* In2GaAl2Sb5 [Cm], point defect V_Sb[0] (next to 1 Al and 3 Ga), pure-element reservoirs, 30-atom supercell: DFT (LDA) (remark: doubtful: it includes the strain energy of another functional's geometry) defect formation energy 3.34 eV
* AlB2-type TiB2 [P6/mmm], neutral B vacancy, 24-atom cell, Ti-rich: DFT-PBEsol defect formation energy 2.02 eV
* CdZn3O4 [P3m1], point defect V_O[0] (site 1 of 4), pure-element reservoirs, 32-atom supercell: PBE+D3(BJ) (remark: doubtful: it includes the strain energy of another functional's geometry) defect formation energy 3.45 eV
* InAlO3 [P6_3/mmc], point defect In_i[0], pure-element reservoirs, 30-atom supercell: DFT (LDA) (remark: doubtful: it includes the strain energy of another functional's geometry) defect formation energy 6.03 eV